Calculated properties

[r2SCAN+rVV10] 5-coordinate surface site on α-AlF3(01-12), ligand transfer F* + AlCl(CH3)2 → Cl* + AlF(CH3)2, which hands Cl to a top Al atom (originally bonded to 5 F; already with 1 Cl in place of as many F), surface unit cell of 1.92 nm² (remark: not checked against measurements; other bonds change too; the ligand ends on another atom): reaction energy from the separated reactants to the separated products = 0.28 eV
[optB88-vdW//rev-vdW-DF2] the reaction Al(EtCp)Cl2* → Al(EtCp)Cl* + Cl* on Al-terminated Ni2Al3(10-11) (remark: this method puts whole depositions too far uphill): Δ_rE for separately adsorbed species = -0.08 eV
[rev-vdW-DF2] *CCH2CHCC → *CCHCHCC + *H over Ir(100) (remark: not checked against measurements): Δ_rE for separately adsorbed species = -0.13 eV
[r2SCAN on r2SCAN+rVV10 geometries] hydrogenated amorphous silicon carbide (a-SiC:H, 42 at.% H, Si40C44H60 cell), reaction Si-H + CH3OH → Si-OCH3 + H2 of one molecule with one Si-H bond, one site selected for low TS energy, d(Si–H) = 1.49 Å, attacked Si with 1 H and 3 C neighbors, leaving H with 1 Si (remark: the same calculation in r2SCAN+rVV10 missed its lab check on reaction energies; the glass is a bond-switching model): E_products − E_reactants (free molecule and empty glass as reactants, byproduct removed to the gas phase) = -0.66 eV
[optB88-vdW//rev-vdW-DF2] the reaction CHC* → C2* + H* on Al/Rh-terminated RhAl(110) precovered with 15.8 Al per nm², 1.01 nm² cell (remark: not checked against measurements; the surface itself rearranges; an adsorbed state may be short-lived): Δ_rE for separately adsorbed species = 0.65 eV
[rev-vdW-DF2] CHNH* dissociation into CH* + NH* on the silicon-terminated (210) surface of HfSi (b < c < a setting) (remark: not checked against measurements): Δ_rE for separately adsorbed species = -1.01 eV
[optB88-vdW//rev-vdW-DF2] BH2OC(CH3)(CHC(CH3)(O))* → BH2* + acac* on Rh(100), acac: acetylacetonate (remark: not checked against measurements; a lower, chelated state may have been missed): Δ_rE for separately adsorbed species = -0.23 eV
[RPBE//r2SCAN+rVV10] clean GaN(000-1)-(2×2) with Ga adatoms, reaction PH3(g) → PH2* + H* (dissociative adsorption; PH2 goes to the Ga adatom and H to the N rest atom) at an adatom and the nearest rest atom (bare Ga and bare N), surface cell area 1.05 nm² (remark: not checked against measurements): ΔE_rxn from the separated reactants to the product = -2.79 eV
[rev-vdW-DF2] the reaction Al(CH3)* + H* → Al* + CH4* on Al-terminated NiAl(100) (remark: this method puts whole depositions too far uphill): Δ_rE for separately adsorbed species = 0.44 eV
[r2SCAN+rVV10] 4H-SiC(0001):H (1 H per top Si), etch step (*C)2SiF2 + HF(g) + H2O(g) → (*C)SiF3 + *CH + H2O(g) (HF breaking the Si-C back bond, with H2O as the proton's relay; once the site has reacted with 1 HF), 0.98 nm² supercell (remark: not checked against measurements; on the hexagonally stacked one of this polytype's two terraces; other bonds change too): reaction energy from separated reactants to separated products = -0.73 eV, reaction energy ΔE_r (free reactants to adsorbed products, desorption excluded) = -0.88 eV
[RPBE//rev-vdW-DF2] reaction Hf(N(CH3)2)(NH3)(Cp)* → Hf(N(CH3)2)(Cp)* + NH3* on Hf/N-terminated HfN(100) (remark: this method puts whole depositions too far uphill): Δ_rE for separately adsorbed species = -1.06 eV
[rev-vdW-DF2//r2SCAN+rVV10] (10-10) surface of AlN with one NH2 group on each outermost aluminum atom and one hydrogen atom on each outermost nitrogen atom, reaction N-AlMeCl* + N → N-AlCl(CH2)* + NH (hydrogen abstraction by a radical; following N-H* + AlMe2Cl → N-AlMeCl* + CH4; the grafted Al is bonded to one N and one NH2 of the surface), 0.93 nm² surface cell (remark: not checked against measurements): reaction energy from separated reactants to separated products = 0.71 eV
[optB88-vdW//rev-vdW-DF2] the reaction CN* → C* + N* on Al/Ru-terminated RuAl(110) (remark: not checked against measurements): Δ_rE for separately adsorbed species = -0.49 eV
[ωB97M-V//r2SCAN+rVV10] otherwise uncovered (110) surface of InP, reaction CH3* → CH2* + H* (decomposition of an adsorbed fragment; the group's H moves to a surface P atom that is three or more bonds from its site, and its C atom bonds to a surface In atom that is two bonds from its site) at two bonded surface atoms (In-CH3 and P-H), surface cell area 1.47 nm² (remark: not checked against measurements): reaction energy = 2.12 eV, ΔE_r (product at best site found) = 1.23 eV
[optB88-vdW//rev-vdW-DF2] bond cleavage in HCOOH* to yield HCOO* and H* on Ru(0001) with an acetylacetonate adlayer of 2.5 ligands nm⁻², 1.59 nm² cell, acac: acetylacetonate (remark: not checked against measurements): Δ_rE for separately adsorbed species = -1.37 eV
[rev-vdW-DF2//r2SCAN+rVV10] α-cristobalite SiO2(101) with single silanols (one OH per surface Si) at 4.9 per nm², reaction O-Zr(NMe2)3* + O3 → O-Zr(NMe2)2(NMeCH2-OOOH)* (oxidant's insertion; following O-H* + Zr(NMe2)4 → O-Zr(NMe2)3* + HNMe2; the grafted Zr is bonded to one O and one OH of the surface), surface cell area 1.63 nm² (remark: not checked against measurements; other bonds change too; the starting surface has a lower form): ΔE_rxn from the separated reactants to the product = -2.31 eV